Calculated properties

| compound | symmetry | functional | mean S 2p3/2 binding energy with a core hole [eV] | range of the S 2p3/2 binding energies over the sites [eV] |
|---|---|---|---|---|
| Ag5Ba2YS6 | C2/m, #12 | r2SCAN, with a core hole | 160.92 | 0.24 |